Task: estimate the HSE06 ΔSCF on r2SCAN+rVV10 geometries result for a surface Zr atom (bonded to 6 O, and to O of the adsorbate; 1.7 Å below the adsorbate-free surface's top heavy atom) beside intact adsorbed EtOH on hydroxylated monoclinic ZrO2(-111) surface (4.5 bridging OH/nm²) (at a coverage of 0.75/nm²) (remark: its lab check passed, but had no case like this; a bond of the surface opens; less sure for a transition metal in a compound).
Answer: ΔEB(Zr 3d5/2) relative to the substrate line 0.06 eV